Calculated properties

Crystal; Space group; Theory; Perceptual lightness L*; a* value; CIELAB b* (+ yellow, − blue); Colour coordinate C* (CIELAB)
SrMgAu2Ge2; P-3m1; r2SCAN; 71; 9; 4; 9
CsCl-type ErCd; -; r2SCAN; 76; 2; 1; 2
In (indium); Fddd; r2SCAN; 96; -1; 0.00; 1
ZrFeAs; I4/mmm; r2SCAN; 77; -1; 5; 5
Mg6AlO8; Fm-3m; r2SCAN; 10; 8; -9; 12
ordered SrPd2Sb1.5P0.5; P-4m2; r2SCAN; 78; 0.00; 32; 32
BaMg5Zn2; Immm; r2SCAN; 87; 0.00; 3; 3
LaNi2Ge; R-3m; r2SCAN; 77; 2; 5; 6
SrPd2Sn2; C2/m; r2SCAN; 80; -3; 17; 17
Sr2Pd4AuAs3; P-4m2; r2SCAN; 75; 0.00; 10; 10
Ti3Pt7; C2/m; r2SCAN; 81; -1; -1; 1
Ba2Ag3AuSb4; P-4m2; r2SCAN+rVV10; 72; -3; -8; 8
HfRhAu; P4/nmm; r2SCAN; 70; -5; -3; 5
La3Ga4Al7; C2/m; r2SCAN; 83; 1; -1; 1
La2CuZn4Ge3; P-4m2; r2SCAN; 79; -2; 2; 2
Pr2WC2; P4_2/mnm; r2SCAN; 73; 3; 3; 4
YRuB4; Pbam; r2SCAN; 72; -2; 0.00; 2
TiMn2C; P4/nmm; r2SCAN; 74; 1; 1; 2
ZrPd5Ge; P4/mmm; r2SCAN; 82; -4; 2; 4
YPt5; Cmmm; r2SCAN; 80; 1; -1; 1
Ta7W; R-3m; r2SCAN; 71; 3; -3; 4
BaAg4; Fmmm; r2SCAN; 84; -3; -1; 4
La3Pd2Au3; Cmcm; r2SCAN; 74; 5; 5; 7
Ho5Si3B; P6_3/mcm; r2SCAN; 73; 0.00; 1; 1
PdPt5B3; C2/m; r2SCAN; 75; -2; 5; 6
ordered Hf0.75Ti0.25Si; Pm; r2SCAN; 75; 2; 4; 4
EuMn2Sb2; P-3m1; r2SCAN+rVV10; 68; -1; -3; 3
MoCr2; Fd-3m; r2SCAN; 83; 1; 2; 2
RuZn3; I4/mmm; r2SCAN; 74; -1; -2; 2
NdNi2As2; I4/mmm; r2SCAN; 75; 4; 10; 11
La2GaBi4; P-4m2; r2SCAN+rVV10; 77; 3; 1; 3
Ce2Ni2Sn; Immm; r2SCAN; 78; 1; 1; 1